Calculated properties

rutile-type TiO$_{2}$ with 7 Sn substituted for Ti per 8 formula units, one quasi-random cell, stress-free, space group Immm by r²SCAN+rVV10 (remark: not checked against measurements) => mean bond length of Sn 2.058 Å, shortest bond of Sn 2.034 Å, effective coordination number of Sn 6, largest displacement of Sn from its ideal site 0.03 Å, mean bond length of Ti 1.981 Å, shortest bond of Ti 1.974 Å